Compound  Space group  experimental value  Functional  Remark  Enthalpy of formation [eV/atom]
triclinic LaCsTeS  P1  -  r²SCAN  -  -2.0
Ba2In5AlGa2  P-4m2  -  PET-OMAD-S (machine-learned potential)  -  -0.4
tetragonal AlGa2Ta  I4/mmm  -  MS-B86bl  doubtful: it includes the strain energy of another functional's geometry  -0.2
tetragonal AlNb2Ta  P4/mmm  -  HSE  doubtful: it includes the strain energy of another functional's geometry  -0.2
orthorhombic Al3Ta2  Fdd2  Al3Ta2 (phase not stated): formation enthalpy -94.6 kJ/mol (298 K, Knudsen effusion mass spectrometry)  PET-OMAD-S (machine-learned potential)  -  -0.2
tetragonal ZnAg2Ca3  P4/mmm  -  r2SCAN+SOC  -  -0.3
tetragonal Ru4MoTi5  P4/mmm  -  GGA-PBEsol  -  -0.6
Al3GaGe2O10  Cm  -  r²SCAN  -  -2.6
Sc2Se3  P21/m  -  r2SCAN+D3(BJ)-ATM  -  -2.0
trigonal BiSn8Ba3  P3m1  -  TM  doubtful: it includes the strain energy of another functional's geometry  -0.5
monoclinic Rb4SbAsSn2H2  Pm  -  GGA-PBEsol  -  -0.3
Sn3S5Se  Cm  -  r2SCAN+rVV10  doubtful: it includes the strain energy of another functional's geometry  -0.6
monoclinic InBiNa2Se4  P2/m  -  HSE  -  -0.8
monoclinic Bi5Sb7  Cm  -  MACE-MPA-0 (machine-learned potential)  -  0.0
orthorhombic NaNiO2 (sodium nickel oxide)  Pmmn  -  r²SCAN  doubtful: a missing or small moment may come from starting with too little spin, or none  -1.3
CrB-type NbB  Cmcm  -  PET-OMat-S (machine-learned potential)  -  -0.8
monoclinic Bi4CuCdS8  C2/m  -  MACE-MPA-0 (machine-learned potential)  -  -0.3
rhombohedral KCs4H5  R-3m  -  LDA  -  -0.4
rhombohedral Ga8As3PSb4  R-3m  -  MACE-MPA-0 (machine-learned potential)  -  0.0
tetragonal TiCeGe  P4/nmm  -  rMS-RPBEl  doubtful: it includes the strain energy of another functional's geometry  -0.6
monoclinic Pb4Au2Sr3  C2/m  -  optB88-vdW  doubtful: this method may have relaxed the cell to another structure than the given one  -0.5
Li6TaNb4VCo6Al6  P1  -  r2SCAN+rVV10  -  -0.1
MgCoCuO3  Pmn21  -  r²SCAN  -  -1.5
HfZr3Ni6  Cm  -  r2SCAN+rVV10  -  -0.4
rhombohedral SnC (tin carbide)  R-3m  -  r2SCAN+rVV10  doubtful: it includes the strain energy of another functional's geometry  0.8
orthorhombic PtNiPdSi2  Pmc2_1  -  mBEEF  -  -0.5
trigonal Ti2HfTe6  P-31m  -  HSE06+D3(BJ)  doubtful: it includes the strain energy of another functional's geometry  -0.8
orthorhombic LiNaTe  Pnma  -  GGA-PBEsol  -  -1.0
orthorhombic Au4Co3Sc2  Fmmm  -  r²SCAN  -  -0.5
tetragonal Pd3Sc2Mg  P4/mmm  -  HSE  doubtful: it includes the strain energy of another functional's geometry  -1.0
rutile-type silica  -  formation enthalpy -874.4 kJ/mol (stishovite, 298 K)  r²SCAN  -  -2.9
orthorhombic ZnBeSe2  Pmc2_1  -  mBEEF  -  -0.8